Q: What does r2SCAN ΔSCF on r2SCAN+rVV10 geometries give for a Cl atom (bonded to Si, and to Si of the surface; Cl-Si 2.34 Å, Cl-surface Si 2.24 Å) of intact adsorbed SiHCl3 on pristine β-Si3N4(0001) (adsorbed at a surface density of 0.67 × 10¹⁴ per cm²) (remark: not checked against measurements; the surface is metastable, as it has a lower form; at best metastable, as a reacted form is lower)?
A: The core-level Cl 2p3/2 binding-energy shift (relative to Cl bonded to Si in gaseous SiHCl3) is -0.61 eV, the initial-state part of the Cl 2p3/2 shift (relative to Cl bonded to Si in gaseous SiHCl3) is 1.22 eV and the final-state (screening) part of the Cl 2p3/2 shift (relative to Cl bonded to Si in gaseous SiHCl3) is -1.83 eV.

Task: estimate the r2SCAN ΔSCF on r2SCAN+rVV10 geometries result for a Cl atom (bonded to Mo; accepting an H bond from O) of intact adsorbed MoO2Cl2 on La2O3(0001) (hexagonal, hydroxylated, 10.0 OH/nm²) (adsorbed at a surface density of 0.83 × 10¹⁴ per cm²) (remark: not checked against measurements; one of several forms of this termination; the surface is metastable, as it has a lower form; partly dissociated, with a bond stretched by over 18%; a bond of the surface opens; a little less sure, as it converged slowly).
Answer: core-level Cl 2p3/2 binding-energy shift (relative to Cl bonded to Mo in gaseous MoO2Cl2) -4.43 eV and final-state (screening) part of the Cl 2p3/2 shift (relative to Cl bonded to Mo in gaseous MoO2Cl2) -1.15 eV

Q: What does PBEsol ΔSCF on r2SCAN+rVV10 geometries give for a Cl atom (in Cl3Nb; bonded to Nb; Cl-Nb 2.31 Å) of reacted NbCl5 (split into Cl3Nb (on Al and Ru) and 2 × Cl (on Al and Ru)) on clean RuAl(110) (adsorbed at a surface density of 1.00 × 10¹⁴ per cm²) (remark: not checked against measurements; other products may be lower)?
A: The core-level Cl 2p3/2 binding-energy shift (relative to Cl bonded to Nb in gaseous NbCl5, a mean over 5 such atoms, after adding the adsorbate-free surface's work function) is -2.66 eV.

Task: estimate the PBEsol ΔSCF on r2SCAN+rVV10 geometries result for a Cl atom (in Cl4Mo; bonded to Mo, and to Pd of the surface; one of 4 alike) of the adsorbed product of the step MoCl5 → MoCl4* + Cl* on uncovered (111) face of palladium (adsorbed at a surface density of 0.95 × 10¹⁴ per cm²) (remark: not checked against measurements; may be in another magnetic state; the product may have lower forms).
Answer: core-level Cl 2p3/2 binding-energy shift (relative to Cl bonded to H in gaseous HCl, after adding the adsorbate-free surface's work function) -3.96 eV

Task: estimate the RPBE ΔSCF on r2SCAN+rVV10 geometries result for a Cl atom (in Cl4Ta; bonded to Ta) of reacted TaCl5 (split into Cl4Ta (on Si and Ti) and Cl (on Ti)) on clean C54 TiSi2(001) surface (adsorbed at a surface density of 0.64 × 10¹⁴ per cm²) (remark: not checked against measurements; the thin slab distorts; the surface is metastable, as it has a lower form; other products may be lower).
Answer: core-level Cl 2p3/2 binding-energy shift (relative to Cl bonded to Ta in gaseous TaCl5, a mean over 5 such atoms, after adding the adsorbate-free surface's work function) -3.40 eV

Task: estimate the r2SCAN ΔSCF on r2SCAN+rVV10 geometries result for a Cl atom (in Cl3Ti; bonded to Ti; one of 3 alike) of the adsorbed product of the step O-H* + TiCl4 → O-TiCl3* + HCl on dimerized Ge(100) (2×1) fully covered by OH/H pairs, one per dimer, with the OH groups in line along one side of the row (adsorbed at a surface density of 0.78 × 10¹⁴ per cm²) (remark: not checked against measurements; the product may have lower forms).
Answer: core-level Cl 2p3/2 binding-energy shift (relative to Cl bonded to Ti in gaseous TiCl4) -2.28 eV, initial-state part of the Cl 2p3/2 shift (relative to Cl bonded to Ti in gaseous TiCl4) -0.76 eV and final-state (screening) part of the Cl 2p3/2 shift (relative to Cl bonded to Ti in gaseous TiCl4) -1.52 eV

Task: estimate the PBEsol ΔSCF on r2SCAN+rVV10 geometries result for a Cl atom (bonded to Hf; accepting an H bond from O; one of 2 alike) of intact adsorbed HfCl4 on α-Al2O3(0001) after hydroxylation, with 5.1 OH/nm² in terminal and 5.1 OH/nm² in bridging positions (adsorbed at a surface density of 0.73 × 10¹⁴ per cm²) (remark: not checked against measurements; a bond of the surface opens).
Answer: core-level Cl 2p3/2 binding-energy shift (relative to Cl bonded to Hf in gaseous HfCl4) -1.34 eV

Task: estimate the HSE06 ΔSCF on r2SCAN+rVV10 geometries result for a Cl atom (bonded to 2 Ga of the surface) of the adsorbed product of the step TiCl4 → TiCl3* + Cl* on pristine β-Ga2O3(010) (adsorbed at a surface density of 0.73 × 10¹⁴ per cm²) (remark: not checked against measurements; the surface is metastable, as it has a lower form; the product may have lower forms).
Answer: core-level Cl 2p3/2 binding-energy shift (relative to Cl bonded to Ti in gaseous TiCl4) -0.67 eV

Q: What does r2SCAN ΔSCF on r2SCAN+rVV10 geometries give for a Cl atom (bonded to Ta; accepting an H bond from O; one of 3 alike) of intact adsorbed TaCl5 on amorphous HfO2 with 6.7 OH per nm² (coverage 0.84 per nm²) (remark: not checked against measurements; one small patch, and a learned potential made the glass; a bond of the surface opens)?
A: The core-level Cl 2p3/2 binding-energy shift (relative to Cl bonded to Ta in gaseous TaCl5, a mean over 5 such atoms) is -2.98 eV, the initial-state part of the Cl 2p3/2 shift (relative to Cl bonded to Ta in gaseous TaCl5, a mean over 5 such atoms) is -2.16 eV and the final-state (screening) part of the Cl 2p3/2 shift (relative to Cl bonded to Ta in gaseous TaCl5, a mean over 5 such atoms) is -0.82 eV.

Q: What does HSE06 ΔSCF on r2SCAN+rVV10 geometries give for a Cl atom (bonded to Al; one of 3 alike) of intact adsorbed AlCl3 on α-cristobalite SiO2(101) (Si-H density 4.9 nm⁻²) (adsorbed at a surface density of 0.61 × 10¹⁴ per cm²) (remark: not checked against measurements)?
A: The core-level Cl 2p3/2 binding-energy shift (relative to Cl bonded to Al in gaseous AlCl3) is -2.05 eV.

Q: What does PBEsol ΔSCF on r2SCAN+rVV10 geometries give for a Cl atom (in Cl2Si; bonded to Si; one of 2 alike) of reacted SiCl2 (turned into Cl2HOSi (with OH from the slab, on Si)) on dimerized Si(100) (2×1) fully covered by OH/H pairs, one per dimer, with the OH groups in line along one side of the row (adsorbed at a surface density of 0.85 × 10¹⁴ per cm²) (remark: not checked against measurements; the surface is metastable, as it has a lower form; other products may be lower)?
A: The core-level Cl 2p3/2 binding-energy shift (relative to Cl bonded to Si in gaseous SiCl2) is -2.05 eV.

Task: estimate the HSE06 ΔSCF on r2SCAN+rVV10 geometries result for a Cl atom (in AlCl2; bonded to Al; one of 2 alike) of the adsorbed product of the step Si-H* + AlCl3 → Si-AlCl2* + HCl on H:Si0.5Ge0.5(100)-(2×1) with both atoms of every dimer singly H-terminated (adsorbed at a surface density of 0.82 × 10¹⁴ per cm²) (remark: not checked against measurements; one random arrangement of the alloy; the product may have lower forms).
Answer: core-level Cl 2p3/2 binding-energy shift (relative to Cl bonded to Al in gaseous AlCl3) -2.26 eV

Task: estimate the r2SCAN ΔSCF on r2SCAN+rVV10 geometries result for a Cl atom (bonded to Hf, and to Ti of the surface; one of 2 alike) of intact adsorbed HfCp2Cl2 on bare TiN(100) (coverage 0.86 per nm²) (remark: not checked against measurements).
Answer: core-level Cl 2p3/2 binding-energy shift (relative to Cl bonded to Hf in gaseous HfCp2Cl2, after adding the adsorbate-free surface's work function) -1.98 eV, initial-state part of the Cl 2p3/2 shift (relative to Cl bonded to Hf in gaseous HfCp2Cl2, after adding the adsorbate-free surface's work function) 0.22 eV and final-state (screening) part of the Cl 2p3/2 shift (relative to Cl bonded to Hf in gaseous HfCp2Cl2, after adding the adsorbate-free surface's work function) -2.20 eV

Task: estimate the r2SCAN ΔSCF on r2SCAN+rVV10 geometries result for a Cl atom (bonded to Zr of the surface) of reacted SiMe3Cl (split into C3H9Si (on O) and Cl (on Zr)) on fluorinated monoclinic ZrO2(001), with 7.5 bridging F per nm² (coverage 0.93 per nm²) (remark: not checked against measurements; other products may be lower).
Answer: core-level Cl 2p3/2 binding-energy shift (relative to Cl bonded to Si in gaseous SiMe3Cl) -1.88 eV, initial-state part of the Cl 2p3/2 shift (relative to Cl bonded to Si in gaseous SiMe3Cl) -0.25 eV and final-state (screening) part of the Cl 2p3/2 shift (relative to Cl bonded to Si in gaseous SiMe3Cl) -1.63 eV

Q: What does PBEsol ΔSCF on r2SCAN+rVV10 geometries give for a Cl atom (in Cl3Zr; bonded to Zr, and to In of the surface; one of 2 alike) of reacted ZrCl4 (split into Cl3Zr (on In and O) and Cl (on In)) on C-type (bixbyite) In2O3(111) without adsorbates (adsorbed at a surface density of 0.56 × 10¹⁴ per cm²) (remark: not checked against measurements; other products may be lower)?
A: The core-level Cl 2p3/2 binding-energy shift (relative to Cl bonded to Zr in gaseous ZrCl4) is -2.21 eV.

Q: What does r2SCAN ΔSCF on r2SCAN+rVV10 geometries give for a Cl atom (bonded to Hf, and to Zn of the surface) of intact adsorbed HfCl4 on fluorinated wurtzite ZnO(10-10) slab, 11.9 F per nm² (adsorbed at a surface density of 0.75 × 10¹⁴ per cm²) (remark: not checked against measurements; the surface is metastable, as it has a lower form; at best metastable, as a reacted form is lower; a bond of the surface opens)?
A: The core-level Cl 2p3/2 binding-energy shift (relative to Cl bonded to Hf in gaseous HfCl4) is -0.29 eV, the initial-state part of the Cl 2p3/2 shift (relative to Cl bonded to Hf in gaseous HfCl4) is 0.97 eV and the final-state (screening) part of the Cl 2p3/2 shift (relative to Cl bonded to Hf in gaseous HfCl4) is -1.26 eV.